Calculations on a neutral H interstitial in PdF5 in C2/c (36-atom cell) with DFT (LDA) yield an electronic DOS in a window of about ±0.4 eV centered on the Fermi energy of 0.818 states/eV per atom.
With DFT-HSE06, we obtain for CaNi2Ga2 in Fmmm, no. 69 an electronic DOS in a window of about ±0.4 eV centered on the Fermi energy of 0.392 states/eV per atom.
With HSE12s, we obtain for the V_Rh^{×} defect (5-fold site) in BaRh6Ge4 in P-6m2, no. 187 (33-site supercell) an electronic DOS in a window of about ±0.4 eV centered on the Fermi energy of 0.294 states/eV per atom.
Calculations on the V_Ga^{×} defect in Ba4SrGaAl5 in P-6m2, no. 187 (44-site supercell) with r²SCAN+SOC yield an electronic DOS in a window of about ±0.4 eV centered on the Fermi energy of 0.560 states/eV per atom.
With r²SCAN+SOC, we obtain for the V_Ti^{×} defect (site 3 of 3) in ordered Hf0.5Ti2.5N2 in P-1, no. 2 (30-site supercell) an electronic DOS in a window of about ±0.4 eV centered on the Fermi energy of 0.526 states/eV per atom.
With vdW-DF2, we obtain for the Sc_Zr defect (13-fold site) in Co2Zr3Si4 in C2/m, no. 12 (1 out of 9) an electronic DOS in a window of about ±0.4 eV centered on the Fermi energy of 0.637 states/eV per atom.
With SG4, we obtain for YPd2Sn in P63/mmc, no. 194 an electronic DOS in a window of about ±0.4 eV centered on the Fermi energy of 0.500 states/eV per atom.
Calculations on a neutral Se vacancy (site 2 of 3) in Pt5S2Se3Te5 in P3m1 (60-atom cell) with r²SCAN+SOC yield an electronic DOS in a window of about ±0.4 eV centered on the Fermi energy of 0.306 states/eV per atom.
Calculations on a neutral N interstitial in Co2Pt5Ni5 in C2/m (36-atom cell) with r²SCAN+rVV10 yield an electronic DOS in a window of about ±0.4 eV centered on the Fermi energy of 0.945 states/eV per atom, a spin polarization near E_F of -56.25 % and a largest local spin magnetic moment μ_spin of 2.172 Bohr magnetons.
With WC, we obtain for the P_N defect (5-fold site) in Nb4N5 in I4/m, no. 87 (1 out of 20) an electronic DOS in a window of about ±0.4 eV centered on the Fermi energy of 0.265 states/eV per atom.
With rev-vdW-DF2, we obtain for LaPdZnGe2 in I-4m2, no. 119 an electronic DOS in a window of about ±0.4 eV centered on the Fermi energy of 0.267 states/eV per atom.
With DFT (LDA), we obtain for Nb3MoCo8 in P3m1, no. 156 an electronic DOS in a window of about ±0.4 eV centered on the Fermi energy of 1.657 states/eV per atom, a spin polarization near E_F of -5.22 % and a largest local spin magnetic moment μ_spin of 0.612 Bohr magnetons.
Calculations on the V_Ca^{×} defect (next to 6 Sn) in CaGaSn in P63/mmc, no. 194 (36-site supercell) with DFT-r2SCAN yield an electronic DOS in a window of about ±0.4 eV centered on the Fermi energy of 0.154 states/eV per atom.
With optB88-vdW, we obtain for the V_S^{×} defect (site 3 of 6) in MoReS3Se in Cm, no. 8 (24-site supercell) an electronic DOS in a window of about ±0.4 eV centered on the Fermi energy of 0.381 states/eV per atom.
Calculations on O substituting for N in CaCo2Si2N in I4/mmm (1 in 5) with optPBE-vdW yield an electronic DOS in a window of about ±0.4 eV centered on the Fermi energy of 0.469 states/eV per atom.
Calculations on the Pd_Co^{×} defect in CoPdGe4 in R-3m, no. 166 (24-site supercell) with DFT-PBEsol (remark: doubtful: it relaxed to a cell whose proportions differ from the given one's by over 8%) yield an electronic DOS in a window of about ±0.4 eV centered on the Fermi energy of 0.379 states/eV per atom.
With r²SCAN+SOC, we obtain for the P_Se defect (site 3 of 5) in Ti3Se5 in P-1, no. 2 (1 out of 20) an electronic DOS in a window of about ±0.4 eV centered on the Fermi energy of 0.573 states/eV per atom.
With DFT-HSE06, we obtain for the H_i^{×} defect in ZrInSb2 in Amm2, no. 38 (24-site supercell) an electronic DOS in a window of about ±0.4 eV centered on the Fermi energy of 0.273 states/eV per atom.
Calculations on the V_O^{×} defect (site 5 of 5) in strontium hexaferrite in P63/mmc, no. 194 (64-site supercell) with DFT-r2SCAN yield an electronic DOS in a window of about ±0.4 eV centered on the Fermi energy of 0.320 states/eV per atom, a spin polarization near E_F of -53.33 %, a total magnetic moment per cell of 117.9 Bohr magnetons and a largest local spin magnetic moment μ_spin of 4.097 Bohr magnetons.
With BEEF-vdW, we obtain for ZrTaCo4 in F-43m (remark: doubtful: the average over energy may be far from the value at the Fermi level itself, and can even change the other way) an electronic DOS in a window of about ±0.4 eV centered on the Fermi energy of 1.419 states/eV per atom.
Calculations on Ti4AuAsN2 in P-6m2, no. 187 with r²SCAN+SOC yield an electronic DOS in a window of about ±0.4 eV centered on the Fermi energy of 0.465 states/eV per atom.
With DFT-r2SCAN, we obtain for Au2ZnAgPd4In4 in Cm an electronic DOS in a window of about ±0.4 eV centered on the Fermi energy of 0.296 states/eV per atom.
Calculations on ordered Mg0.5Zn0.5Pd in I4/mmm, no. 139 with r²SCAN+SOC yield an electronic DOS in a window of about ±0.4 eV centered on the Fermi energy of 0.254 states/eV per atom.
With DFT-HSE06, we obtain for SrMg2Zn2Ge2 in R-3m, no. 166 an electronic DOS in a window of about ±0.4 eV centered on the Fermi energy of 0.164 states/eV per atom.
Calculations on Sc3HfZr2Ru3Ir3 in Imm2 with MS-B86bl yield an electronic DOS in a window of about ±0.4 eV centered on the Fermi energy of 0.318 states/eV per atom.
Calculations on the S_As defect in B8 aluminum arsenide (x_S = 5.56%) with DFT (LDA) (remark: doubtful) yield an electronic DOS in a window of about ±0.4 eV centered on the Fermi energy of 0.159 states/eV per atom.
Calculations on the Ga_Zn defect (site 2 of 3) in ordered SrZn2In0.5Al1.5 in C222, no. 21 (1 out of 12) with r²SCAN+D4 yield an electronic DOS in a window of about ±0.4 eV centered on the Fermi energy of 0.331 states/eV per atom.
Calculations on the Zn_i^{×} defect in La2Zn4Ga3Sn in P-4m2, no. 115 (30-site supercell) with DFT-r2SCAN yield an electronic DOS in a window of about ±0.4 eV centered on the Fermi energy of 0.242 states/eV per atom.
Calculations on SrCu in Pnma, no. 62 with DFT-PBEsol yield an electronic DOS in a window of about ±0.4 eV centered on the Fermi energy of 0.552 states/eV per atom.
With DFT-r2SCAN, we obtain for BaAgAlSn2 in C2, no. 5 an electronic DOS in a window of about ±0.4 eV centered on the Fermi energy of 0.305 states/eV per atom.
Calculations on TaWCo3 in Cc, no. 9 with DFT-PBEsol yield an electronic DOS in a window of about ±0.4 eV centered on the Fermi energy of 0.864 states/eV per atom and a Ta2Co3–W2Co3 mixing energy (Fdd2 endmembers as reference) of -4.168 meV/atom.
Calculations on the V_Cu^{×} defect (5-fold site) in RuCu2O5 in C2/m, no. 12 (32-site supercell) with DFT-PBEsol yield an electronic DOS in a window of about ±0.4 eV centered on the Fermi energy of 0.570 states/eV per atom.